Calculated properties

We ran DFT-r2SCAN on lanthanum zirconium nitride (La₄ZrN₅) in I4, No. 79 and found that its net moment is 0.00 μB/atom.
When BiZr2O2 in I4/mmm is calculated with r2SCAN+rVV10, the net moment is 0.00 μB/atom.
When Ba₂HgO₂I₂ in C2/m, No. 12 is calculated with HSEsol, the net moment is 0.00 μB/atom.
We ran r2SCAN+rVV10 on Cd₄SeS₃ in Pmn2₁, No. 31 and found that its net moment is 0.00 μB/atom.
When hafnium molybdenum oxide (HfMoO₄) in I4₁/amd, No. 141 is calculated with r2SCAN+U, the net moment is 0.33 μB/atom.
We ran DFT-r2SCAN on YNiSi in P4/nmm (remark: the magnetic order is undecided) and found that its net moment is 0.04 μB/atom.
We ran r2SCANh on gallium aluminum phosphide (GaAl₂P₃) in Cc, No. 9 and found that its net moment is 0.00 μB/atom.
We ran DFT-HSE06 on Ba3MoN4 in Pbca and found that its net moment is 0.00 μB/atom.